{"formula": "B4 magnesia", "case": "(11-20) slab, 8.3 Å thick layer", "xc": "DFT-PBEsol", "mean distance to the nearest neighbour [Å]": 1.934, "distance between the film's outermost nuclei [Å]": 6.564, "shortest distance between two atoms [Å]": 1.903}
{"formula": "rock-salt titanium monocarbide", "case": "(001) slab, 4.3 Å thick layer", "xc": "DFT-PBEsol", "mean distance to the nearest neighbour [Å]": 2.086, "distance between the film's outermost nuclei [Å]": 2.154, "shortest distance between two atoms [Å]": 2.086}